r2SCAN+rVV10 run on (XeF2)(TeF6) (space group R-3), (21-34) face finished: surface energy = 0.09 J/m2
r2SCAN run on Zr4BC (space group Imma), (001) face finished: surface energy = 1.75 J/m2